At the self-consistent phonons (a learned potential corrected by PBEsol, on DFT's structure as the potential relaxed it when warm) level, Sr3Sc2O6 (I4/mmm) (temperature: 300) shows an anharmonicity σ, without zero-point motion, at 300 K by SCPH in a potential corrected to PBEsol of 0.27.